1. MnFeTe2, sheet, +1% uniaxial strain in its plane, at right angles to a shortest lattice vector: PBE magnetic moment 0.94 μB per atom